First-principles data

TiTa (Cmmm), +3% biaxial strain in the (001) plane by PBEsol → volume per atom 17.4 Å³/atom
LiCrW2O8 (C2/c) by r2SCAN → total magnetic moment per atom 0.25 μB/atom